In3GaB2Sb6 [P3m1] | PBEsol | bulk modulus B 53 GPa
Co1 Cu2 In2 [P3m1] | PET-OMat-S (machine-learned potential) | single-crystal elastic constant C44 43.46 GPa | Poisson's ratio from the Hill-averaged bulk and shear moduli 0.359 | polycrystalline longitudinal sound velocity 4.005 km s⁻¹ | transverse elastic wave velocity in the polycrystal 1.878 km s⁻¹ | Debye temperature (elastic) 246.6 K
Ba2AuCu [Fm-3m] | r²SCAN | volume per atom 31.1 Å³/atom
Al1 In1 Mg1 O4 [R3m], [0001] axis strained uniaxially by +3% | mBJ | computed VBM–CBM gap 4.50 eV
Mo1 P1 [P-6m2] | HSE12s | softest optical mode frequency at q = 0 (negative if unstable) 425.0 cm⁻¹
FeCo4 [R-3m] | HSE06 | computed VBM–CBM gap 0.00 eV
C1 Si1 Y3 [Pm-3m] | HSE06 | computed VBM–CBM gap 0.00 eV
Al1 B2 Ga1 N4 [Amm2], -2.25% equibiaxial strain in (001) | HSE06 | computed minimum direct band gap 4.706 eV | E(ε) − E(0) 14.30 meV per atom | average in-plane stress (σxx + σyy)/2 (tensile > 0) -12.61 GPa
Al1 O8 Sc1 Ta2 [Imm2] | PBEsol | directionally averaged hole effective mass (harmonic mean) 2.067 m_0 | polycrystalline shear modulus in the Voigt-Reuss-Hill approximation 105.9 GPa | Young's modulus (Voigt–Reuss–Hill average) 273.4 GPa | Poisson's ratio from the Hill-averaged bulk and shear moduli 0.290 | polycrystalline longitudinal sound velocity 7.149 km s⁻¹
Mg1 Se2 Zn1 [I-42d] | DD-PBE0 | computed VBM–CBM gap 3.10 eV
C1 Si5 [P3m1], -0.8% equibiaxial strain in (0001) | r2SCAN+rVV10 | DOS near EF (about ±0.2 eV) 0.094 states/eV per atom | E(ε) − E(0) 1.450 meV per atom | average in-plane stress (σxx + σyy)/2 (tensile > 0) -1.671 GPa
Al3 In1 Sb4 [P3m1] | SevenNet-l3i5 (machine-learned potential) | softest optical mode frequency at q = 0 (negative if unstable) 29.32 cm⁻¹
Cu1 Mo2 [I4/mmm] | PBEsol | softest optical mode frequency at q = 0 (negative if unstable) 181.5 cm⁻¹ | phonon-limited in-plane resistivity ρab at room temperature 53.76 μΩ·cm | phonon contribution to the c-axis resistivity at room temperature 44.71 μΩ·cm | total EPC strength λ 0.958 | electron mean free path (EMFP) at room temperature 2.133 nm
Au1 Ba2 Cl1 O2 [R-3m], +2% equibiaxial strain in (11-20) | PBEsol | softest optical mode frequency at q = 0 (negative if unstable) 38.47 cm⁻¹ | one-third of the trace of the high-frequency dielectric tensor 3.752 | direction-averaged n(0) 1.937
Al1 Pt1 Sr2 [R3m] | rev-vdW-DF2 | DOS near EF (about ±0.2 eV) 0.809 states/eV per atom | mean Fermi speed 4.150 10⁵ m/s
As2 F2 O6 Zr1 [P-3m1], external pressure of 4 GPa | evGW@r2SCAN | computed minimum direct band gap 7.450 eV
Ag1 Eu1 F1 S1 [P4/nmm] | PBEsol | DOS near EF (about ±0.2 eV) 2.646 states/eV per atom | spin polarization around the Fermi energy 98.02 % | polycrystalline shear modulus in the Voigt-Reuss-Hill approximation 30.81 GPa | Young's modulus (Voigt–Reuss–Hill average) 81.13 GPa | single-crystal elastic constant C11 123.7 GPa | single-crystal elastic constant C12 54.12 GPa
Rh1 Ti3 [Pm-3n] | PBEsol | volume per atom 15.2 Å³/atom
As2 B1 Ti6 [P-62m] | r²SCAN (remark: doubtful) | room-temperature resistivity 41.6 μΩ·cm
Br6 Rb3 Y1 [R-3] | PBEsol (remark: without LO-TO splitting) | highest phonon wavenumber at q = 0 (without LO–TO splitting) 187 cm⁻¹
Ni6In2N [Fm-3m] | HSE06 | computed VBM–CBM gap 0.00 eV
Al1 Bi1 I1 S4 Sb1 [Cm] | v2-sregTM | CBM effective mass 0.44 m_0
Na2 Pt1 Se2 [Cmc21], [010] axis strained uniaxially by +2.4% | r²SCAN (remark: without LO-TO splitting) | highest phonon wavenumber at q = 0 (without LO–TO splitting) 229 cm⁻¹
Al2 S4 Sr1 [I422] | PET-OMat-S (machine-learned potential) | single-crystal elastic constant C44 21.15 GPa | Poisson's ratio from the Hill-averaged bulk and shear moduli 0.253 | polycrystalline longitudinal sound velocity 4.934 km s⁻¹ | transverse elastic wave velocity in the polycrystal 2.838 km s⁻¹ | Debye temperature (elastic) 325.1 K
Ba2 La1 O6 Ta1 [R-3], [1-100] axis strained uniaxially by +1.6% | HSE06 (remark: doubtful: the cells may differ in a second way, such as a distortion that only some of them made, so their differences needn't come from the stated change) | computed VBM–CBM gap 5.08 eV
Hf1 S4 Zr1 [P2/m] | HSE06+D3 | shortest Zr–X distance (X in the first shell) 2.553 Å | maximum first-shell Zr–neighbour separation r_max 2.557 Å
Cr3 Si1 W2 [Amm2] | MACE-MPA-0 (machine-learned potential) | bulk modulus B 229 GPa
As3 Ga4 In1 N2 [R3m] | r²SCAN | unit cell dimension a 3.742 Å | c-axis length 46.82 Å | density ρ 5.671 g/cm³ | average nearest-neighbor distance 2.217 Å | shortest As–X distance (X in the first shell) 2.353 Å | maximum first-shell As–neighbour separation r_max 2.543 Å
N6 Zn1 [P21/c], (001) biaxial strain, ε∥ = +2%, ε⊥ = 0 | rVV10 (remark: without LO-TO splitting) | highest phonon wavenumber at q = 0 (without LO–TO splitting) 2166 cm⁻¹
ZnGaAlS2O2 [C2], +2% biaxial strain in the (001) plane | r²SCAN | E(ε) − E(0) 6.885 meV per atom | average in-plane stress (σxx + σyy)/2 (tensile > 0) 3.249 GPa
Ag1 Br1 O2 Sr2 [R-3m] | r²SCAN | formation energy from the elements -2.24 eV atom⁻¹
Be1 Pb3 S4 [C2/m] | HSE06 | formation energy from the elements -0.56 eV atom⁻¹